Calculated properties

amorphous phase of Hf2Si2O5N2, one triplet O2 molecule by r²SCAN on r²SCAN+rVV10 geometries (remark: not checked against measurements; a learned potential made the glass; the search can miss sites where the gas takes an electron or reacts; for the intact gas, which may also react with the glass; may be too low, as a cell with no path isn't counted; in some cells what the saddle joins is unconfirmed, or the gas is partly an ion, which semilocal DFT favours, or some of the gas's spin passes to the glass, or the top is approximate, as no saddle converged) -> 4-cell median of the bottleneck energy on the easiest permeation path through the glass, relative to the permeant in vacuum 2.68 eV, median migration energy Em of 4 model cells (deepest site to the peak of the lowest-barrier path across the glass) 2.57 eV
amorphous phase of Al3O3N, one Kr atom by PBE0-D3(BJ) on r²SCAN+rVV10 geometries (remark: not checked against measurements; a learned potential made the glass; in some cells a lower path may be missing, or what the saddle joins is unconfirmed, or the top is approximate, as no saddle converged, or the gas only turns or shifts at the saddle, or one of the path's saddles is unconfirmed, so the barrier may be too low) -> 5-cell median of the bottleneck energy on the easiest permeation path through the glass, relative to the permeant in vacuum 6.31 eV, median migration energy Em of 5 model cells (deepest site to the peak of the lowest-barrier path across the glass) 4.39 eV